DFT results

## EtCOOH adsorbed on bare Rh(111), associative (non-dissociative) adsorption at 1.01 nm⁻²
r²SCAN+rVV10 results
shortest O(adsorbate)-Rh(surface) bond length: 2.11 Å
largest change in C–O bond distance upon adsorption: -0.046 Å
largest change in O–H bond distance upon adsorption: 0.036 Å